First-principles data

Within r²SCAN+rVV10, Nb5V3S20 [Cm] is found to have a net magnetic moment of 0.00 μB/atom.

Within r²SCAN with spin–orbit coupling, monoclinic strontium platinum gallium oxide Sr3PtGa10O20 [C2/m, no. 12] is found to have a valence spin splitting of 0.00 meV, a valence spin splitting coefficient α of 0.00 eV Å, a conduction spin splitting of 0.00 meV and a conduction spin splitting coefficient α of 0.00 eV Å.

tetragonal ordered Hf1.5Zr0.5Ag [P4mm, no. 99] was studied in r2SCAN, where its nearest neighbours (Hf–Ag) equals 2.98 Å and its nearest neighbours (Zr–Ag) equals 3.05 Å.

Within r²SCAN+rVV10 shifted to the HSE06 gap, monoclinic cesium uranium sulfide Cs2U3S8 [C2/m, no. 12] is found to have a refractive index at long wavelengths of 3.00, an electronic permittivity of 9.03, a refractive index at 589 nm of 2.66, a birefringence at long wavelengths of 1.942, a birefringence at 589 nm of 0.525 and an onset of direct absorption at 1 per μm of 0.52 eV.